AlGa3In2P6 (space group Cm) by GGA-PBEsol → lattice constant a 14.66 angstrom, length of lattice vector b 3.933 angstrom, length of lattice vector c 9.422 angstrom, ρ_calc 4.139 g cm⁻³, average distance from each atom to its closest neighbor 2.385 angstrom, lattice parameter β (conventional cell) 105.8 °